Computed values

We ran optB88-vdW//rev-vdW-DF2 on SiI₂ on Si-terminated Mo₃Si(110) with 4.4 Cl atoms per nm² preadsorbed (supercell area of 1.35 nm²) (remark: the same calculation in rev-vdW-DF2 missed its lab check on clean surfaces; an adsorbed state may be short-lived) and found that its ΔΔE_ads vs. clean surface (positive = weaker binding) is 0.03 eV. We ran RPBE//rev-vdW-DF2 on COOH adsorbed on the Mo(321) surface with 1.8 preadsorbed acetylacetonate ligands per nm² (1.67 nm² cell, acac: acetylacetonate) (remark: the same calculation in rev-vdW-DF2 missed its lab check on clean surfaces; the layer has a lower arrangement that the search missed; the clean surface's cell may differ in width) and found that its ΔΔE_ads vs. clean surface (positive = weaker binding) is 0.14 eV. When adsorbed SiH₃CH₃ on NiSi(111) (mixed Ni/Si termination, Cl precoverage 6.9 nm⁻²) (supercell area of 1.16 nm²) is calculated with optB88-vdW//rev-vdW-DF2 (remark: the same calculation in rev-vdW-DF2 missed its lab check on clean surfaces; it binds differently on the clean surface), the ΔΔE_ads vs. clean surface (positive = weaker binding) is -0.03 eV. When SiI3 adsorbed on Ni-terminated δ-Ni2Si(100) (axes b < a < c) precovered with 13.4 Si per nm² (1.05 nm² cell) is calculated with optB88-vdW//rev-vdW-DF2 (remark: the same calculation in rev-vdW-DF2 missed its lab check on clean surfaces; the surface itself rearranges; an adsorbed state may be short-lived), the ΔΔE_ads vs. clean surface (positive = weaker binding) is 1.12 eV. We ran r²SCAN+rVV10//rev-vdW-DF2 on TaBr₅ adsorbed on the N(CH₃)₂-precovered Si-terminated TaSi₂(10-12) surface (3.9 N(CH₃)₂/nm²) (supercell area of 1.53 nm²) (remark: the same calculation in rev-vdW-DF2 missed its lab check on clean surfaces; it may split as it lands; an adsorbed state may be short-lived; it binds differently on the clean surface) and found that its ΔΔE_ads vs. clean surface (positive = weaker binding) is 1.44 eV. When Al(N(CH3)2)3 adsorbed on Al/Ni-terminated NiAl(110) precovered with 3.0 (EtCp) per nm² (supercell area of 1.64 nm²) is calculated with r²SCAN+rVV10//rev-vdW-DF2 (remark: the same calculation in rev-vdW-DF2 missed its lab check on clean surfaces; it may split as it lands; it binds differently on the clean surface), the ΔΔE_ads vs. clean surface (positive = weaker binding) is 1.86 eV. When CH3CH2OH adsorbed on Ir(111) precovered with 2.9 CH2CHCH2 per nm² (1.03 nm² cell) is calculated with optB88-vdW//rev-vdW-DF2 (remark: the same calculation in rev-vdW-DF2 missed its lab check on clean surfaces; it binds differently on the clean surface), the ΔΔE_ads vs. clean surface (positive = weaker binding) is 0.19 eV. When SiH₃CH₃ on Si-terminated CoSi₂(111) pre-covered with 3.4 EtCp nm⁻² (supercell area of 1.49 nm²) is calculated with r²SCAN+rVV10//rev-vdW-DF2 (remark: the same calculation in rev-vdW-DF2 missed its lab check on clean surfaces; the layer has a lower arrangement that the search missed; the clean surface's cell may differ in width), the ΔΔE_ads vs. clean surface (positive = weaker binding) is -0.04 eV. We ran RPBE//rev-vdW-DF2 on Al(CH3)3 adsorbed on Al-terminated γ-TiAl(110) precovered with 4.4 N(CH3)2 per nm² (supercell area of 1.37 nm²) (remark: the same calculation in rev-vdW-DF2 missed its lab check on clean surfaces; an adsorbed state may be short-lived; it may split as it lands; it binds differently on the clean surface) and found that its ΔΔE_ads vs. clean surface (positive = weaker binding) is 0.33 eV. When SiH3CH3 adsorbed on Si-terminated NbSi2(10-12) precovered with 13.7 Si per nm² (1.53 nm² cell) is calculated with r²SCAN+rVV10//rev-vdW-DF2 (remark: the same calculation in rev-vdW-DF2 missed its lab check on clean surfaces; the layer has a lower arrangement that the search missed; it binds differently on the clean surface), the ΔΔE_ads vs. clean surface (positive = weaker binding) is 0.55 eV. When COOH/Ru(0001) precovered with dmbd at a density of 1.3 nm⁻² (1.59 nm² cell, dmbd: 2,3-dimethylbutadiene) is calculated with RPBE//rev-vdW-DF2 (remark: the same calculation in rev-vdW-DF2 missed its lab check on clean surfaces; the clean surface's cell may differ in width), the ΔΔE_ads vs. clean surface (positive = weaker binding) is -0.02 eV. When SiHI₂* on Si-terminated RhSi(011) (MnP prototype, b < a < c) at a preadsorbed Si coverage of 12.6 nm⁻² (supercell area of 1.58 nm²) is calculated with r²SCAN+rVV10//rev-vdW-DF2 (remark: the same calculation in rev-vdW-DF2 missed its lab check on clean surfaces; an adsorbed state may be short-lived; the search may have missed a lower arrangement of the layer), the ΔΔE_ads vs. clean surface (positive = weaker binding) is 0.86 eV. We ran RPBE//rev-vdW-DF2 on TaI₅ adsorbed on the CH₃CH(CH₂)CH₃-precovered Al-terminated Al₃Ta(110) surface (3.6 CH₃CH(CH₂)CH₃/nm²) (supercell area of 1.4 nm²) (remark: the same calculation in rev-vdW-DF2 missed its lab check on clean surfaces; the layer rearranges into a higher form than its reference, and a lower one may exist; an adsorbed state may be short-lived; it binds differently on the clean surface) and found that its ΔΔE_ads vs. clean surface (positive = weaker binding) is 2.48 eV. We ran rev-vdW-DF2 on Si2H6 adsorbed on Si-terminated C54-TiSi2(111) precovered with 3.9 (Cp) per nm² (supercell area of 1.82 nm²) (remark: this method missed its lab check on clean surfaces; an adsorbed state may be short-lived; the layer has a lower arrangement that the search missed; the clean surface's cell may differ in width; it binds differently on the clean surface) and found that its ΔΔE_ads vs. clean surface (positive = weaker binding) is 0.23 eV. We ran optB88-vdW//rev-vdW-DF2 on adsorbed Al(CH₃)₂ on CoAl(110) (mixed Al/Co termination, Cl precoverage 6.6 nm⁻²) (supercell area of 0.91 nm²) (remark: the same calculation in rev-vdW-DF2 missed its lab check on clean surfaces; an adsorbed state may be short-lived; it binds differently on the clean surface) and found that its ΔΔE_ads vs. clean surface (positive = weaker binding) is -0.05 eV. When Rh(C₂H₄)₂(acac) adsorbed on the (111) facet of rhodium precovered with 5.7 NH per square nanometre (1.57 nm² cell, acac: acetylacetonate) is calculated with rev-vdW-DF2 (remark: this method missed its lab check on clean surfaces; it may split as it lands; it binds differently on the clean surface), the ΔΔE_ads vs. clean surface (positive = weaker binding) is 1.30 eV. When H₂ adsorbed on Ru/Si-terminated CsCl-type RuSi(110) precovered with 14.4 H per nm² (supercell area of 0.97 nm²) is calculated with RPBE//rev-vdW-DF2 (remark: the same calculation in rev-vdW-DF2 missed its lab check on clean surfaces; it binds differently on the clean surface), the ΔΔE_ads vs. clean surface (positive = weaker binding) is 0.14 eV. When Ni(CO)₃ adsorbed on the Si-terminated NiSi₂(111) surface precovered with 15.6 Si atoms/nm² (supercell area of 1.15 nm²) is calculated with rev-vdW-DF2 (remark: this method missed its lab check on clean surfaces; it binds differently on the clean surface), the ΔΔE_ads vs. clean surface (positive = weaker binding) is 0.17 eV. When SiH₃N(CH₃)₂ adsorbed on Co/Si-terminated CoSi(100) precovered with 1.9 (EtCp) per nm² (supercell area of 1.56 nm²) is calculated with rev-vdW-DF2 (remark: this method missed its lab check on clean surfaces; an adsorbed state may be short-lived; it may split as it lands; the clean surface's cell may differ in width), the ΔΔE_ads vs. clean surface (positive = weaker binding) is 0.63 eV. When SiHCl2 adsorbed on Si-terminated tetragonal MoSi2(112) precovered with 3.6 (Cp) per nm² (1.65 nm² cell) is calculated with RPBE//rev-vdW-DF2 (remark: the same calculation in rev-vdW-DF2 missed its lab check on clean surfaces; the layer rearranges into a higher form than its reference, and a lower one may exist; an adsorbed state may be short-lived; the search may have missed a lower arrangement of the layer; the clean surface's cell may differ in width), the ΔΔE_ads vs. clean surface (positive = weaker binding) is 1.66 eV. We ran rev-vdW-DF2 on CH3 adsorbed on Al-terminated θ-CuAl2(001) precovered with 2.2 Me-amd per nm² (1.83 nm² cell, Me-amd: N,N'-dimethylacetamidinate) (remark: this method missed its lab check on clean surfaces; the layer has a lower arrangement that the search missed; the clean surface's cell may differ in width) and found that its ΔΔE_ads vs. clean surface (positive = weaker binding) is -0.08 eV. We ran rev-vdW-DF2 on AlH(CH₃)₂* on Al/Rh-terminated RhAl(110) precovered with 3.0 CH₂CHCH₂/nm² (supercell area of 1.01 nm²) (remark: this method missed its lab check on clean surfaces; a bond is so stretched that an adsorbate may be little more than its pieces) and found that its ΔΔE_ads vs. clean surface (positive = weaker binding) is 0.04 eV. We ran RPBE//rev-vdW-DF2 on adsorbed AlCl₃ on Al₃Sc(111) (mixed Al/Sc termination, Br precoverage 7.7 nm⁻²) (supercell area of 1.16 nm²) (remark: the same calculation in rev-vdW-DF2 missed its lab check on clean surfaces; it binds differently on the clean surface) and found that its ΔΔE_ads vs. clean surface (positive = weaker binding) is 0.98 eV. When SiHI2 adsorbed on Si-terminated tetragonal WSi2(112) precovered with 4.0 N(CH3)2 per nm² (1.24 nm² cell) is calculated with r²SCAN+rVV10//rev-vdW-DF2 (remark: the same calculation in rev-vdW-DF2 missed its lab check on clean surfaces; an adsorbed state may be short-lived), the ΔΔE_ads vs. clean surface (positive = weaker binding) is 1.05 eV. When IrCl₃ adsorbed on Si-terminated IrSi(011) (axes b < a < c) carrying 7.6 preadsorbed Cl per nm² (supercell area of 1.57 nm²) is calculated with optB88-vdW//rev-vdW-DF2 (remark: the same calculation in rev-vdW-DF2 missed its lab check on clean surfaces; the layer rearranges into a higher form than its reference, and a lower one may exist; an adsorbed state may be short-lived; a bond is so stretched that an adsorbate may be little more than its pieces; it may split as it lands), the ΔΔE_ads vs. clean surface (positive = weaker binding) is 2.03 eV.